Simulation summary

monoclinic P21/c HfO2 doped with 6.25% Ce on the cation sites, clamped to the polar phase's (001) plane at +3% biaxial strain, in its own lowest orientation, one quasi-random Hf30Ce2O64 cell by r2SCAN+rVV10 -> average dynamical charge of Ce, Born (transverse) 5.41 e, average dynamical charge of Hf, Born (transverse) 5.16 e, average dynamical charge of O, Born (transverse) -2.59 e
tetragonal (P42/nmc) HfO2 doped with 12.5 at.% Ce (cation basis), clamped to the polar phase's (111) plane at +2% biaxial strain, in its own lowest orientation, one quasi-random Hf28Ce4O64 cell by r2SCAN+rVV10 (remark: the tetragonal cell is distorted, and is tetragonal only on average) -> average dynamical charge of Ce, Born (transverse) 5.35 e, average dynamical charge of Hf, Born (transverse) 5.27 e, average dynamical charge of O, Born (transverse) -2.64 e
tetragonal (P42/nmc) Hf0.5Zr0.5O2 doped with 6.25 at.% Ce (cation basis), clamped to the polar phase's (001) plane at 0% biaxial strain, in its own lowest orientation, one quasi-random Hf15Zr15Ce2O64 cell by r2SCAN+rVV10 -> average dynamical charge of Ce, Born (transverse) 5.38 e, average dynamical charge of Hf, Born (transverse) 5.33 e, average dynamical charge of Zr, Born (transverse) 5.41 e, average dynamical charge of O, Born (transverse) -2.69 e
monoclinic (P21/c) ZrO2 with Ce on 6.25% of the cation sites, clamped to the polar phase's (001) plane at +1% biaxial strain, in its own lowest orientation, one quasi-random Zr30Ce2O64 cell by r2SCAN+rVV10 -> average dynamical charge of Ce, Born (transverse) 5.53 e, average dynamical charge of Zr, Born (transverse) 5.32 e, average dynamical charge of O, Born (transverse) -2.67 e